Computed values

* SrO$_2$ (strontium peroxide) [Cmcm], (100)-oriented surface, 10.3 Å thick film: r2SCAN+D3(BJ) specific surface energy 0.5 J/m2